First-principles data

With HISS, we obtain for interstitial H near the interface of SiO2 on relaxed Si0.25Ge0.75(001) (8.6 Å into the Si0.25Ge0.75 from interface 1, bonded to 1 Ge + 1 Si at charge +1, bonded to 1 Si at charge -1) (remark: one site in one model; the same calculation in HSE06 missed its lab check) a trap energy E_T − E_V for the +1/-1 transition, with respect to the Si₀.₂₅Ge₀.₇₅ valence band of 0.55 eV.